TiWAl4 (F222); PET-OMat-S (machine-learned potential); volume per atom 15.9 Å³/atom